Calculated properties

formula  space group  case  theory  remark  result
germanium  Fd$\bar{3}$m, no. 227  Sn dopant on the Ge lattice site at the Shockley partial with 90° between its line and Burgers vector, Burgers vector 1/6⟨112⟩, line along ⟨110⟩, glide plane (111), core structure: glide set, with the double-period reconstruction, one defect per 16.1 Å of line  HSE06 on r2SCAN geometries  not checked against measurements; an electronic state is unsure  lowest-formation-energy charge state in the dislocation core, E$_F$ at midgap 0.00 e; most stable charge state in the bulk with the Fermi level at mid-gap 0.00 e
elemental silicon  Fd$\bar{3}$m, no. 227  Al_i at the 90° Shockley partial, Burgers vector 1/6⟨112⟩, line along ⟨110⟩, glide plane (111), core structure: glide set, with the double-period reconstruction, one defect per 15.4 Å of line  HSE06 on r2SCAN geometries  not checked against measurements  lowest-formation-energy charge state in the dislocation core, E$_F$ at midgap 1 e; most stable charge state in the bulk with the Fermi level at mid-gap 1 e; charge transition level ε(+2/+1) in the bulk, relative to the VBM 0.22 eV
added Cu atom in a-HfAl$_2$O$_5$  -  Fermi level at mid-gap  HSE06 on r2SCAN geometries  not checked against measurements; a learned potential made the glass  stable charge state q 1 e
added Cu atom in a-Ta$_2$O$_5$  -  Fermi level at mid-gap  r2SCAN  not checked against measurements; a learned potential made the glass  stable charge state q 2 e
added Be atom in a-InGaZnO$_4$  -  Fermi level at mid-gap  DD-PBE0 on r2SCAN geometries  not checked against measurements; a learned potential made the glass  stable charge state q 2 e
borosilicate glass (4 B : 15 Si) with a single Na interstitial  -  Fermi level at mid-gap  DD-PBE0 on r2SCAN geometries  not checked against measurements; the glass is a bond-switching model  stable charge state q 1 e
carborundum  P6$_3$mc, no. 186  titanium on the silicon sublattice at the Si core of a basal 30° Shockley partial, 4H polytype, Burgers vector 1/3⟨1-100⟩, line along ⟨11-20⟩, glide plane (0001), core structure: glide set, with its core atoms paired along the line, one defect per 12.3 Å of line  HSE06 on r2SCAN geometries  not checked against measurements  lowest-formation-energy charge state in the dislocation core, E$_F$ at midgap 0.00 e; most stable charge state in the bulk with the Fermi level at mid-gap 0.00 e; Fermi level above the bulk VBM at which the defect at the core changes between charge states +2 and 0 0.79 eV; Fermi level above the bulk VBM at which the defect at the core changes between charge states 0 and -1 2.55 eV; charge transition level ε(0/-1) in the bulk, relative to the VBM 3.00 eV
added Mo atom in a-Nb$_2$O$_5$  -  Fermi level at mid-gap  PBEsol on r2SCAN geometries  not checked against measurements; a learned potential made the glass  stable charge state q 6 e
single Mg impurity in organosilicate low-k glass (SiCOH) with one methyl group for each three Si  -  Fermi level at mid-gap  r2SCAN+rVV10 on r2SCAN geometries  not checked against measurements; the glass is a bond-switching model  stable charge state q 2 e
an extra K atom in amorphous LaAlO3  -  Fermi level at mid-gap  HSE06 on r2SCAN geometries  not checked against measurements; a learned potential made the glass  stable charge state q 1 e
GaN  P63mc  As on N's site at the threading screw (c-type) dislocation, Burgers vector [0001], line along [0001], lowest core structure found, one defect per 10.4 Å of line  HSE06 on r2SCAN geometries  not checked against measurements  lowest-formation-energy charge state in the dislocation core, E$_F$ at midgap 2 e; most stable charge state in the bulk with the Fermi level at mid-gap 0.00 e; Fermi level above the bulk VBM at which the defect at the core changes between charge states +2 and +1 1.62 eV; Fermi level above the bulk VBM at which the defect at the core changes between charge states +1 and 0 1.89 eV; charge transition level ε(+1/0) in the bulk, relative to the VBM 0.36 eV
added Na atom in a-WO$_3$  -  Fermi level at mid-gap  r2SCAN  not checked against measurements; a learned potential made the glass  stable charge state q 1 e